DFT results

According to r2SCAN+rVV10, Ca₂BiSb (space group No. 160) has a real part of the dielectric function at 633 nm of 16 and an imaginary part of the dielectric constant at a wavelength of 633 nm of 11.
According to r2SCAN+U shifted to the HSE06 gap, KV₂(PO₄)₃ (space group No. 9) has a RI at 589 nm (almost normal to the bc plane) of 1.96, an index of refraction along b at a wavelength of 589 nm of 2.01 and a n(589 nm) at 8° from c of 2.05.
At the r²SCAN level, Ni₁₄RuGa (space group No. 38) shows an average Ni Bader charge of -0.01 e, an average Ru Bader charge of -0.24 e and an average Ga Bader charge of 0.44 e.
According to r²SCAN, La₄RuZn (space group No. 216) has an optical absorption per unit volume of a small spherical particle in water between 400 and 700 nm of 16 μm²/μm³ and an optical absorption per unit volume of a small spherical particle in water between 700 and 1350 nm of 3.8 μm²/μm³.
According to r2SCAN+rVV10, FrCeCuTe₃ (space group No. 63) has an energy above hull (E_hull) of 0.0 meV per atom, a density ρ of 6.26 g cm⁻³ and a formation energy per atom including spin-orbit coupling of -1.137 eV/atom.
According to r2SCAN+rVV10, BaSe (space group Pm-3m) has an effective mass of electrons of 0.42 m0.
At the r²SCAN level, Ni5PdPt6 (space group Immm) shows a shortest Ni–Pt distance of 2.57 angstrom and a shortest Ni–Pd distance of 2.69 angstrom.
According to r²SCAN, Ba6Mg23 (space group Fm-3m) has a shear elastic modulus of 17.6 GPa, an elastic modulus of 43.1 GPa, a negative ratio of transverse to axial strain of 0.22, a density ρ of 2.61 g cm⁻³, a bulk modulus −V(∂P/∂V) of 26.0 GPa and an A^U of 0.10.
According to r2SCAN+rVV10, TlSb3F18 (space group P-3) has an incompressibility of 21 GPa.
According to r²SCAN, La₂Rh₃AuGa₄ (space group No. 115) has an optical absorption per unit volume of a small spherical particle in water between 400 and 700 nm of 20 μm²/μm³ and an optical absorption per unit volume of a small spherical particle in water between 700 and 1350 nm of 6.5 μm²/μm³.
According to r²SCAN, Pd₅Al₂Ge (space group No. 55) has a number of 4d electrons per palladium atom in filled states of 9.3, a normalized first moment of the occupied Pd 4d projected density of states about EF of -3.71 eV, a number of 3p electrons per aluminum atom in filled states of 2.0, a normalized first moment of the occupied Al 3p projected density of states about EF of -4.16 eV, a number of 4s electrons per germanium atom in filled states of 1.3 and a normalized first moment of the occupied Ge 4s projected density of states about EF of -9.92 eV.
At the r2SCAN+rVV10 level, Ba₃Pd₂Bi₄ (space group No. 12) shows a shortest Pd–Bi distance of 2.68 angstrom, a shortest Ba–Pd distance of 3.26 angstrom and a shortest Ba–Bi distance of 3.58 angstrom.
At the r2SCAN+rVV10 level, K₆SBr₂Cl₂ (space group No. 12) shows an energy above hull (E_hull) of 64 meV per atom, a cohesive energy of the solid of 3.12 eV/atom and a density ρ of 2.06 g cm⁻³.
At the r²SCAN level, PtAg₂Ga₈ (space group No. 12) shows an Im ε_inter at ħω = 0.5 eV of 106, an Im ε_inter at ħω = 0.75 eV of 69, an Im ε_inter at ħω = 1 eV of 50, an Im ε_inter at ħω = 1.25 eV of 42, an Im ε_inter at ħω = 1.5 eV of 42 and an Im ε_inter at ħω = 2 eV of 36.
At the r²SCAN level, ScZr₂Ga (space group No. 123) shows a net magnetization of 0.0 μB per atom.
At the r²SCAN level, CsCl-type OsAl shows an Im ε_inter at ħω = 0.5 eV of 14, an Im ε_inter at ħω = 0.75 eV of 4.9, an Im ε_inter at ħω = 1 eV of 2.8, an Im ε_inter at ħω = 1.25 eV of 2.1, an Im ε_inter at ħω = 1.5 eV of 1.8 and an Im ε_inter at ħω = 2 eV of 1.3.